First-principles data

α-alumina, Ge–Ge complex (Ge_Al–Ge_Al), charge 0, atom: Ge with 6 O at 1.90 to 1.91 Å, part of the defect; HSE06 ΔSCF on r2SCAN geometries (remark: such values missed their lab check); core-level Ge 2p binding-energy shift (relative to Ge on Al's site at charge +1) -0.72 eV
germanium (Ge), Ni interstitial, at the measured lattice, charge 0, atom: Ge with 1 Ni at 2.40 Å and 4 Ge at 2.44 to 2.51 Å, 2.4 Å from the defect; HSE06 ΔSCF on r2SCAN geometries (remark: such values missed their lab check; one k-point can split like atoms by about 0.3 eV); core-level Ge 2p binding-energy shift (relative to the perfect crystal) -0.08 eV
C [Fd-3m], Be on C's site next to Ge on C's site, charge 0, atom: Ge with 6 C at 1.83 to 2.33 Å and 1 Be at 1.98 Å, part of the defect; r2SCAN ΔSCF (remark: such values missed their lab check; one k-point can split like atoms by about 0.3 eV); core-level Ge 2p binding-energy shift (relative to Ge on C's site at charge 0) 0.42 eV; initial-state part of the Ge 2p shift (relative to Ge on C's site at charge 0) 0.41 eV; final-state (screening) part of the Ge 2p shift (relative to Ge on C's site at charge 0) 0.01 eV
cubic yttrium oxide, Ge–N complex (Ge_Y–N_O), charge -2, on the Y site with 6 O at 2.28 Å, atom: Ge with 1 N at 1.86 Å and 2 O at 2.23 to 2.40 Å, part of the defect; r2SCAN ΔSCF (remark: such values missed their lab check); core-level Ge 2p binding-energy shift (relative to Ge on Y's site at charge +1) -2.71 eV; initial-state part of the Ge 2p shift (relative to Ge on Y's site at charge +1) -2.35 eV; final-state (screening) part of the Ge 2p shift (relative to Ge on Y's site at charge +1) -0.36 eV
GeO2 on Ge(001), Ge atom (bonded to 1 H at 1.53 Å and 3 Ge at 2.40 to 2.46 Å; 0.9 Å into the Ge from the interface) in a stack; PBEsol ΔSCF on HSE06 geometries (remark: atoms' shifts narrowly missed their lab check; one small model of the interface); core-level Ge 2p binding-energy shift (relative to the mean line inside the Ge) -0.14 eV; initial-state part of the Ge 2p shift (relative to the mean line inside the Ge) -0.28 eV; final-state (screening) part of the Ge 2p shift (relative to the mean line inside the Ge) 0.14 eV
α-quartz germanium dioxide [P3121, No. 152], F–F complex (F_O–F_O), charge 0, atom: Ge with 2 O at 1.76 to 1.78 Å, 1 F at 1.78 Å and 1 Ge at 2.46 Å, 1.1 Å from the defect; r2SCAN ΔSCF (remark: such values missed their lab check); core-level Ge 2p binding-energy shift (relative to the perfect crystal) -0.11 eV; initial-state part of the Ge 2p shift (relative to the perfect crystal) 0.25 eV; final-state (screening) part of the Ge 2p shift (relative to the perfect crystal) -0.36 eV
pseudomorphic Si0.75Ge0.25 on Si(001), Ge atom (bonded to 4 Si at 2.41 to 2.62 Å; 3.5 Å from the defect's centre; 6.4 Å into the Si0.75Ge0.25 from the other interface) at a Ge vacancy (charge -2; 7.6 Å into the Si0.75Ge0.25 from the interface) in a stack; PBEsol ΔSCF on HSE06 geometries (remark: atoms' shifts narrowly missed their lab check; one small model of the interface); core-level Ge 2p binding-energy shift (relative to the mean line inside the Si0.75Ge0.25 without the defect) -0.74 eV; initial-state part of the Ge 2p shift (relative to the mean line inside the Si0.75Ge0.25 without the defect) -0.67 eV; final-state (screening) part of the Ge 2p shift (relative to the mean line inside the Si0.75Ge0.25 without the defect) -0.07 eV
HfO2/SiO2/Si0.5Ge0.5(001) (channel strained to Si), Ge atom (bonded to 3 Si at 2.37 to 2.40 Å and 1 Ge at 2.40 Å; 6.1 Å from the defect's centre; 7.4 Å into the Si0.5Ge0.5 from the Si0.5Ge0.5/SiO2 interface at the channel's upper face) at interstitial H (charge -1; 7.2 Å into the Si0.5Ge0.5 from the Si0.5Ge0.5/SiO2 interface at the channel's upper face) in a stack; HSE06 ΔSCF (remark: atoms' shifts narrowly missed their lab check; one small model of the interface; the alloy is an ordered stand-in); core-level Ge 2p binding-energy shift (relative to the same atom without the defect) -0.19 eV